{"compound": "Si(111), with one H on each top Si atom", "system": "etch step Cl2(g) → Cl (on a further Si) + Cl (on a further Si), with the surface's Si-Si and Si-Si parted, and Si-H formed (the first reaction of Cl2 near the Si-Si back bond of (*Si)SiCl3; once the site has reacted with 2 HCl), 1.15 nm² cell", "method": "r²SCAN+rVV10", "remark": "this method missed its lab check on barriers; another bond may react more easily", "activation energy from the adsorbed state [eV]": 0.74, "relative energy of the transition state, with the separated reactants as zero [eV]": 0.49, "Ea,rev [eV]": 1.33, "overall energy barrier (largest energy rise from any state to any later state) [eV]": 0.74}
{"compound": "NH2/OH/NH-terminated a-Si2N2O (1.7, 3.4 and 3.4 groups/nm², respectively)", "system": "etch step (*O)Si(OH)3 + H2O(g) → *OH + Si(OH)4(g) (H2O breaking the last Si-O back bond; once the site has reacted with 2 H2O), at the Si that starts bonded to O at 1.62, O at 1.63, O at 1.63 and O at 1.68 Å, whose 1.68 Å bond breaks, 1.18 nm² cell", "method": "RPBE//r²SCAN+rVV10", "remark": "r2SCAN+rVV10 missed its lab check on barriers; a higher saddle may lie on the way; its edge-sharing tetrahedra may be unusually reactive; one patch of a glass that a learned potential made; one site of one small amorphous model; the surface is metastable, as it has a lower form", "activation energy from the adsorbed state [eV]": 1.29, "transition-state energy minus the sum of the isolated reactant energies [eV]": 1.18}
{"compound": "clean (0001) surface of Co", "system": "reaction AlMe2(OiPr) → AlMe(OiPr)* + Me* (dissociative adsorption), 0.84 nm² cell", "method": "rev-vdW-DF2//r²SCAN+rVV10", "remark": "r2SCAN+rVV10 missed its lab check on barriers; a higher saddle may lie on the way; the saddle covers only a later part of the step", "energy barrier measured from the start of the path [eV]": -0.01, "ΔE‡ measured from the infinitely separated reactants [eV]": -1.74}
{"compound": "otherwise clean GaN(11-20)", "system": "reaction Cl* + H* → HCl(g) (recombinative desorption) at two bonded surface atoms (Ga-Cl and N-H), 1.14 nm² cell", "method": "HSE06-D3(BJ)//r²SCAN+rVV10", "remark": "r2SCAN+rVV10 missed its lab check on barriers; other bonds change too; the saddle covers only part of the step", "Ea [eV]": 2.09, "reverse activation energy from an intermediate [eV]": 2.09, "overall barrier height, largest energy difference between any state and a later, higher one, counting desorption [eV]": 2.49}
{"compound": "β-Si3N4(0001) with NH2 and NH coverages of 6.0 and 6.0 nm⁻²", "system": "etch step (*N)SiF3 + CHF3(g) → *N(CHF2) + SiF4(g) (CHF3 breaking the last Si-N back bond; once the site has reacted with 2 HF), 1.50 nm² cell", "method": "HSE06-D3(BJ)//r²SCAN+rVV10", "remark": "r2SCAN+rVV10 missed its lab check on barriers", "activation energy from the adsorbed state [eV]": 3.68, "transition-state energy minus the sum of the isolated reactant energies [eV]": 3.35, "activation energy of the reverse reaction starting from the adsorbed products [eV]": 3.96, "overall activation barrier including desorption (largest uphill energy difference from any state to a later one) [eV]": 3.68}
{"compound": "fluorinated wurtzite ZnO(10-10), with 11.9 F per nm²", "system": "etch step *ZnF + HF(g) → *ZnF-F + H (on 1 O), where F is shared with Zn and Zn (HF splitting its H-F bond), at a site with one Zn that starts bonded to O at 1.88, O at 1.93, O at 1.99 and F at 2.05 Å, 1.34 nm² cell", "method": "HSE06-D3(BJ)//r²SCAN+rVV10", "remark": "not checked against measurements; a higher saddle may lie on the way; the saddle covers only a later part of the step; the surface is metastable, as it has a lower form", "activation energy Ea referenced to the path's starting point [eV]": 0.11, "transition-state energy minus the sum of the isolated reactant energies [eV]": -0.69, "overall activation energy (maximum energy increase from any state to any subsequent state) [eV]": 0.11}
{"compound": "Ti-terminated TiN(111) surface, free of adsorbates", "system": "etch step CH3F(g) → CH3 (on 3 Ti) + F (on 3 Ti) (CH3F breaking its C-F bond), 0.93 nm² cell", "method": "RPBE//r²SCAN+rVV10", "remark": "not checked against measurements; its electronic state is in doubt; r2SCAN+rVV10's magnetism here may be an artefact", "activation energy from the adsorbed state [eV]": 0.37, "relative energy of the transition state, with the separated reactants as zero [eV]": 0.35, "Ea,rev [eV]": 3.97}
{"compound": "hydroxylated monoclinic HfO2(-111), with 2.3 terminal OH and 2.3 bridging OH per nm²", "system": "reaction O-H* + O-AlMe(OiPr)* → (O)2Al(OiPr)* + CH4 (later ligand exchange; following O-H* + AlMe2(OiPr) → O-AlMe(OiPr)* + CH4; the grafted Al is bonded to one O and one OH of the surface), 1.31 nm² cell", "method": "rev-vdW-DF2//r²SCAN+rVV10", "remark": "r2SCAN+rVV10 missed its lab check on barriers", "Ea [eV]": 1.66, "reverse reaction barrier relative to the adsorbed product state [eV]": 0.99}
{"compound": "H-terminated Ge(100)-(2×1) (one H per dimer atom)", "system": "etch step (*Ge)2(*GeH)Ge(OH) + H2O(g) + NH3(g) → (*Ge)2Ge(OH)2 + *GeH2 + NH3(g) (H2O breaking the Ge-Ge dimer bond, with NH3 as the proton's relay), 1.28 nm² cell", "method": "r²SCAN+rVV10", "remark": "this method missed its lab check on barriers; a higher saddle may lie on the way; other bonds change too; the saddle covers only part of the step", "activation energy from the adsorbed state [eV]": 0.93, "transition-state energy minus the sum of the isolated reactant energies [eV]": -0.09, "activation energy of the reverse reaction starting from the adsorbed products [eV]": 0.68}
{"compound": "bare tetragonal SrTiO3(001), SrO-ended", "system": "etch step SF4(g) → F (on 2 Sr) + F (on 3 Sr and 1 Ti) + SF2 (on 2 O and 2 Sr), with the surface's Ti-O, Sr-O and Sr-O parted (SF4 breaking its S-F bond), 1.21 nm² cell", "method": "RPBE//r²SCAN+rVV10", "remark": "not checked against measurements; the path starts from an adduct; the saddle covers only a later part of the step", "energy barrier from the start of the reaction path [eV]": 0.00, "relative energy of the transition state, with the separated reactants as zero [eV]": -2.05}
{"compound": "hydroxylated α-cristobalite SiO2(101) with 4.9 single silanols per nm²", "system": "reaction O-V(NMe2)3* + H2O + H2O → O-V(NMe2)2(OH)* + HNMe2 + H2O (co-reactant's ligand exchange; following O-H* + V(NMe2)4 → O-V(NMe2)3* + HNMe2; the grafted V is bonded to one O of the surface), 1.63 nm² cell", "method": "HSE06-D3(BJ)//r²SCAN+rVV10", "remark": "r2SCAN+rVV10 missed its lab check on barriers; the reference surface isn't in its lowest form; the reference surface relaxed to a lower form", "activation energy from the adsorbed state [eV]": 0.48, "ΔE‡ measured from the infinitely separated reactants [eV]": -0.06, "reverse reaction barrier relative to the adsorbed product state [eV]": 0.91, "overall barrier height, largest energy difference between any state and a later, higher one, counting desorption [eV]": 0.94}
{"compound": "amorphous SiBCN (hydrogen content 8 at.%, cell composition Si28B24N54C8H10)", "system": "reaction Si-C + CH3OH → Si-OCH3 + H-C of one molecule with one Si-C bond, at one 1.9 Å bond picked as typical, with the attacked Si bonded to 3 N and 1 C, and the leaving C to 2 B and 2 Si at angles of 99°, 107° and 119° to the bond", "method": "r²SCAN+rVV10", "remark": "barely checked against measurements; the glass is a bond-switching model; other bonds change too; this glass's gap and easiest reactions may be those of defects; probably about 0.2 eV too low, to judge by coupled cluster on molecules; the highest of 2 saddles; includes the molecule's move from another atom, where it may react more easily", "activation barrier ΔE‡ referenced to the molecule's most stable precursor state at the bond [eV]": 7.19}
{"compound": "Si0.5Ge0.5(100) 2×1 with a single Cl bonded to each dimer atom", "system": "etch step (*Ge)2SiCl2 + Cl(g) → (*Ge)SiCl3 + *Ge• (Cl• breaking the Si-Ge back bond, from the Si side; once the site has reacted with 1 Cl2), at a site where one Si atom starts bonded to Cl at 2.03, Cl at 2.09, Ge at 2.37, Ge at 2.43 Å, 1.22 nm² cell", "method": "r²SCAN+rVV10", "remark": "this method missed its lab check on barriers; a higher saddle may lie on the way; includes the strain of a crowded layer; one random arrangement of the alloy; semilocal DFT tends to lower or remove radicals' barriers; the path was followed in a higher electronic state; the saddle covers only a later part of the step; the saddle may be that of another motion", "activation energy from the adsorbed state [eV]": 0.02}
{"compound": "bare MgO(100)", "system": "ligand transfer O* + PCl3 → O-PCl2* + Cl*, which hands Cl to a top Mg atom (originally bonded to 5 O), 1.41 nm² cell", "method": "RPBE//r²SCAN+rVV10", "remark": "not checked against measurements; a higher saddle may lie on the way; the saddle covers only a later part of the step; the saddle may be that of another motion", "activation energy from the adsorbed state [eV]": 0.44, "relative energy of the transition state, with the separated reactants as zero [eV]": -0.01}
{"compound": "clean GaSb(110)", "system": "etch step (*Sb)2(*SbH)GaCl → the surface without it + GaCl(g) (GaCl leaving; once the site has reacted with 1 HCl), 1.58 nm² cell", "method": "HSE06-D3(BJ)//r²SCAN+rVV10", "remark": "not checked against measurements; it's only for a move to another site; the saddle may be that of another motion", "Ea [eV]": 2.10, "activation energy of the reverse reaction, measured from the adsorbed products [eV]": 0.91, "maximum energy climb along the path through desorption, from any state to a later one [eV]": 2.38}
{"compound": "fluorinated (010)-oriented beta-phase Ga2O3, fluorine areal density 11.6×10¹⁴ cm⁻²", "system": "ligand transfer F* + BCl3 → Cl* + BFCl2, which hands Cl to a top Ga atom (originally bonded to 3 F and 2 O), 1.37 nm² cell", "method": "r²SCAN+rVV10", "remark": "this method missed its lab check on barriers; no saddle was found; the ligand ends on another atom; the surface is metastable, as it has a lower form", "activation energy from the adsorbed state [eV]": 0.63}